r2SCAN meta-GGA gives Nd$_{2}$Co$_{2}$Al in Immm a volumetric mass density of 7.01 g/cc, an energy relative to competing phases of 76 meV/atom and a DOS at E$_{F}$ of 0.56 per eV per atom.
r2SCAN meta-GGA gives the (100) surface of KAlSe2 in I4/mcm a surface energy γ of 0.25 J/m^2.
r²SCAN+D4 gives SiSe in Cmc2$_{1}$ a volumetric mass density of 3.61 g/cc and an energy relative to competing phases of 48 meV/atom.
r2SCAN meta-GGA gives Ti$_{2}$MnFe$_{3}$ (11$\bar{2}$0) in P6$_{3}$/mmc a surface energy γ of 2.47 J/m^2.
r2SCAN meta-GGA predicts that La$_{3}$B$_{6}$C$_{2}$N in C2/m has a volumetric mass density of 5.63 g/cc, an energy relative to competing phases of 63 meV/atom, a crystal binding energy relative to isolated atoms of 6.42 eV per atom and a DOS at E$_{F}$ of 0.23 per eV per atom.
r²SCAN+rVV10 predicts that ordered CdGeAs$_{1.5}$P$_{0.5}$ in C2 has a minimum anti-site pair energy of 1.31 eV.
r2SCAN meta-GGA predicts that Sc$_{3}$Cu$_{2}$Ga in P$\bar{3}$m1 has a volumetric mass density of 5.22 g/cc, an energy relative to competing phases of 6 meV/atom, a crystal binding energy relative to isolated atoms of 4.20 eV per atom and a DOS at E$_{F}$ of 0.68 per eV per atom.
r2SCAN meta-GGA predicts that Ag$_{8}$Ta$_{3}$Nb$_{4}$SbO$_{24}$ (103) in I4/mmm (remark: perhaps lowered by a distortion) has a surface energy γ of 1.18 J/m^2.
DFT-LDA predicts that SbTeSe$_{4}$ in P2/m (compare: mixture) has a DFT-LDA atomic volume of 25.20 Å³/atom and an E$_{f}$ (LDA) of -0.079 eV per atom.
r2SCAN meta-GGA predicts that Mg$_{5}$Pt$_{3}$ in P6$_{3}$/mcm has a surface energy for the energetically favored orientation and termination of 0.80 J/m^2.
r²SCAN+rVV10 gives Ba3ZnO4 in R-3c a ΔH$_{f}$ of -2.57 eV per atom.
r²SCAN+rVV10 predicts that BiGa$_{3}$(NO$_{2}$)$_{4}$(NO$_{3}$)$_{16}$ (001) in I$\bar{4}$ (remark: perhaps lowered by a distortion) has a surface energy γ of 0.22 J/m^2.
r2SCAN meta-GGA predicts that ScNi$_{3}$Ga$_{2}$ (10$\bar{1}$4) in P6$_{3}$/mmc (remark: on (10−14), N next to Sc, H to Ni and Sc) has an E$_{a}$(NH$_{3}$* dissociation, r2SCAN) of 0.85 eV and an E$_{TS}$ for NH$_{3}$ dissociation in r2SCAN of -0.358 eV.
r2SCAN meta-GGA gives Sr$_{2}$ZnN$_{2}$ in I4/mmm a magnetic moment per atom of 0.00 μB/atom.
HSE06 hybrid DFT gives BaPt$_{2}$S$_{3}$ in P4$_{1}$2$_{1}$2 a calculated direct band gap of 2.24 eV, a calculated SOC-corrected band gap of 2.05 eV, a volumetric mass density of 7.20 g/cc and an energy relative to competing phases of -5 meV/atom.
r2SCAN meta-GGA gives CaPd$_{2}$In$_{7}$ in I4/mmm a bulk modulus K of 65 GPa.
r²SCANh gives ordered Ag$_{2}$CuPSe$_{0.125}$S$_{3.875}$ in P1 a mean atomic volume of 20.0 Å³/atom.
r2SCAN meta-GGA predicts that CrMnB3 in Cmcm has a mean atomic volume of 8.1 Å³/atom.
r2SCAN meta-GGA predicts that TaFeSi$_{2}$ (001) in Immm has a surface energy γ of 2.25 J/m^2.
r²SCAN+U gives alpha-Sr$_{2}$VO$_{4}$ a largest atom-resolved magnetic moment of 0.77 μ_B, a μ_0M_s of 0.00 T and a lowest energy among non-FM spin configurations, referenced to FM of -11 meV per magnetic atom.
the study of doping limits (r²SCAN, against HSE06's band edges) gives Na$_{2}$Zn$_{2}$O$_{3}$ in P4$_{3}$2$_{1}$2 an n-type doping limit below the conduction band minimum of -0.41 eV and a Fermi-level limit for hole doping, measured upward from the top of the valence band of 0.34 eV.
r²SCAN+rVV10 gives Ag$_{2}$HgGeSe$_{2}$S$_{2}$ in C2 a mean atomic volume of 24.0 Å³/atom.
r²SCAN+rVV10 gives TlMgCl$_{3}$ (101) in Pnma a surface energy γ of 0.35 J/m^2.
r2SCAN meta-GGA gives K2NiF4-type Ba$_{2}$SnO$_{4}$ a r2SCAN electronic dielectric constant of 3.99.
r2SCAN meta-GGA predicts that YScO$_{3}$ in Ibca has a r2SCAN electronic dielectric constant of 4.02.
r2SCAN meta-GGA predicts that IrPS in P2$_{1}$3 has a magnetic moment per atom of 0.00 μB/atom.
r2SCAN meta-GGA gives La$_{3}$Mg$_{7}$In$_{4}$ in C2/m a volumetric mass density of 4.70 g/cc, an energy relative to competing phases of 10 meV/atom, a crystal binding energy relative to isolated atoms of 2.78 eV per atom and a DOS at E$_{F}$ of 0.36 per eV per atom.
r2SCAN meta-GGA gives ThRuSi$_{3}$ in I4mm a magnetic moment per atom of 0.00 μB/atom.
r²SCAN+rVV10 gives Ag$_{4}$CdGe$_{2}$S$_{7}$ in Cc a magnetic moment per atom of 0.00 μB/atom.
r2SCAN meta-GGA gives B2 RhAl (210) in Pm$\bar{3}$m a vacuum work function of 4.26 eV.
RPBE gives B2 NiAl (110) (slab: large) a DFT-RPBE adsorption energy E$_{ads}$ of O of -0.38 eV.
r2SCAN meta-GGA predicts that Ta$_{5}$Pd$_{2}$ in I4/mmm has a volumetric mass density of 15.52 g/cc, an energy relative to competing phases of 2 meV/atom, a crystal binding energy relative to isolated atoms of 7.08 eV per atom and a DOS at E$_{F}$ of 0.79 per eV per atom.